Computed values

compound  space group  method  result
Rh2CrS4  P4122  DFT (r2SCAN)  formation energy -0.65 eV/atom
InYSeS  R3m  r2SCAN+rVV10  gap slope with pressure -179 meV/GPa; calculated gap slope with log volume 6.30 eV; calculated least direct gap slope with log volume 5.04 eV; hydrostatic bulk modulus 35.1 GPa